Al/Rh-terminated RhAl(110) with one Al atom 2.2 Å below the surface replaced by Sn; rev-vdW-DF2 (remark: this method missed its lab check on pure metals); formation energy of substitutional Sn on the Al site (relative to bulk solid α-Sn and Al) 1.85 eV; segregation energy E_seg with respect to the same type of site at a depth of 4.3 Å (negative if this site is favoured) -0.27 eV
Et2O adsorbed on α-cristobalite SiO2(101) with 4.9 single silanols per nm², molecular adsorption, coverage 0.61 nm⁻²; rev-vdW-DF2//r²SCAN+rVV10 (remark: the same calculation in r2SCAN+rVV10 missed its lab check); adsorption energy (negative if bound) -0.73 eV
a-InGaZnO (In:Ga:Zn = 3:1:2), O atom (neighbours Ga at 1.88 Å (which has 4 O), Zn at 1.94 Å (4 O), Ga at 2.07 Å (5 O)), pristine, quenched model 4; LAK ΔSCF on r²SCAN geometries (remark: not checked against measurements; a learned potential made the glass); oxygen 1s core-level binding energy minus its mean value in the film without defects 0.00 eV
(111)-plane intrinsic stacking fault in a random Cd0.25Zn0.75Te solid solution with the zinc blende structure, segregation not included; HSE06 on r²SCAN geometries (remark: the same calculation in r2SCAN missed its lab check); fault energy per unit area 15.0 mJ/m²
atomic H adsorbed on Co/Si-terminated CoSi(100) precovered with 20.5 Co per nm², 1.17 nm² cell; optB88-vdW//rev-vdW-DF2 (remark: the same calculation in rev-vdW-DF2 missed its lab check on clean surfaces); formation energy relative to H2(g) -0.55 eV; coverage-induced change in adsorption energy from the clean surface (positive if weaker) -0.36 eV
hafnium zirconate (HfZrO4) (Cmmm, #65), substitutional antimony on the hafnium site; DD-RSH-CAM; nearest-neighbour Sb–O distance, charge state +1 1.98 Å; Δr(Sb) from the lattice site, q = +1 0.00 Å; nearest-neighbour Sb–O distance, charge state -1 2.19 Å; Δr(Sb) from the lattice site, q = -1 0.02 Å
the gas-phase dissociative electron attachment e⁻ + PO(OMe)2 → P(OMe)2⁻ + O; CCSD(T)//ωB97X-D3(BJ) (remark: not checked against measurements); minimum energy thermochemically required for the reaction at 0 K 4.77 eV
bromine adatom on amorphous Al2O3 with a surface OH density of 7.2 per nm², adsorbate loading of 0.90 per nm²; r²SCAN+rVV10 (remark: one small patch, and a learned potential made the glass; the surface is metastable, as it has a lower form); Q_Bader(adsorbate), net -0.24 e; vacuum level shift upon adsorption 0.25 eV; absolute Hirshfeld spin moment of the adsorbate 0.61 μB
m-hafnium(IV) oxide, interstitial nitrogen complexed with interstitial hydrogen, net spin moment: 1 μB for charge +1, 0 μB for charge 0, metastable defect configuration for charge 0; DD-r²SCAN (remark: one charge is never the lowest (negative U)); mass-weighted lattice relaxation ΔQ between the +1 and 0 charge states 2.94 amu^½ Å; largest single-atom relaxation between charge states +1 and 0 0.26 Å
bond scission of adsorbed CH3N(CH3)CH2CH that gives N(CH3)2* and CH2CH* on the Si-terminated (111) surface of CoSi2; harmonic transition-state theory on RPBE//rev-vdW-DF2 (remark: no saddle was found on the path); log₁₀ of the forward rate constant k_f (s⁻¹) at 200 °C 7.8; log₁₀ of the forward rate constant k_f (s⁻¹) at 300 °C 9.3; log₁₀ of the forward rate constant k_f (s⁻¹) at 400 °C 10.3; log10 of the reverse rate coefficient in s⁻¹ per surface site at 300 °C, for unit coverages of the reacting species 8.8
gas-phase reaction TeO2Br⁻ → TeOBr⁻ + O; ωB97M-V//ωB97X-D3(BJ) (remark: not checked against measurements; a ground state's spin is unsure); D(0 K) 4.45 eV
the gas-phase insertion WOF4 + SiCl2 → WO(SiCl2F)F3; r²SCAN-D4//ωB97X-D3(BJ) (remark: the same calculation in ωB97M-V missed its lab check on activation energies); enthalpy barrier at 298 K with respect to the free reactants on the singlet potential energy surface -26.3 kJ mol⁻¹
OH-terminated amorphous InGaZnO4 (6.9 OH nm⁻²), C atom (bonded to 3 H and C) of intact adsorbed EtOH, coverage = 0.86/nm2; r²SCAN on r²SCAN+rVV10 geometries (remark: one small patch, and a learned potential made the glass; the surface is metastable, as it has a lower form); net Bader charge of the carbon atom in the ground state 0.01 e; final-state partial charge on C from Bader analysis, including the charge of the core hole -1.11 e; change in adsorbate Bader electron population from the ground state to the core-hole state (overestimates electron transfer) 0.11
amorphous Ta2O5 surface with an OH density of 4.7 nm⁻², reaction [C5H7O2]* + MoCl5 → Cl* + [C5H7O2]MoCl4* at a full inhibitor layer of acetylacetone (enol) (bound by Hacac + OH* → C5H7O2* + H2O; 3.1 per nm²), 1.27 nm² of surface per supercell; rev-vdW-DF2//r²SCAN+rVV10 (remark: not checked against measurements; a higher saddle may lie on the way; an unconfirmed saddle; one patch of a glass that a learned potential made; the slab has a lower form); energy of the transition state with respect to the separated reactants 0.56 eV; barrier height measured from the adsorbed state 1.41 eV
the reaction CHCHCHCH(CH)O* → CHCHCHCH(C)O* + H* on Mo(111); r²SCAN+rVV10//rev-vdW-DF2 (remark: not checked against measurements); ΔE_rxn (species adsorbed separately) -0.72 eV
adsorbate-free anatase TiO2(101), ordered monolayer of the phosphonic acid C12H27O3P (R-PO(OH)2 → RPO3H* + H*, R = dodecyl, H* on a surface anion); BEEF-vdW on rev-vdW-DF2 geometries (remark: not checked against measurements; a small difference, which magnifies errors); reaction energy ΔE_r per molecule inserted into the monolayer (from 2.58 to 3.45 molecules/nm², negative if downhill) -2.3 eV